Simulation summary

Compound  Symmetry  Theory  Wavelength of the dip in reflectivity [nm]  Reflectivity at the dip wavelength [%]
Al₃TiN₄  Pm3̄m, cubic  DFT-r2SCAN  610  0.0
ordered InSb₀.₇₅As₀.₂₅  P4̄3m, cubic  r2SCAN+rVV10  490  38
ZrTa₂  Fd3̄m, cubic  DFT-r2SCAN  670  54
Cu₂GeTe₂Se  Imm2, orthorhombic  r2SCAN+rVV10  570  26
Pt₅InSn  P4/mmm, tetragonal  DFT-r2SCAN  630  60
SrCaNi₂In₄  Amm2, orthorhombic  DFT-r2SCAN  650  48
FeRuPtGa  F4̄3m, cubic  DFT-r2SCAN  530  51
MgTa₃B₈  P6/mmm, hexagonal  DFT-r2SCAN  510  45
AgAuTe₂  P4/mmm, tetragonal  DFT-r2SCAN  580  35
Pd₂ZnAl₂  P4/mbm, tetragonal  DFT-r2SCAN  730  52
C₂₄H₂₄Cl₆Sb  P1̄, triclinic  r2SCAN+rVV10  560  7
Sc4Ni2CuAg  R-3m  DFT-r2SCAN  400  35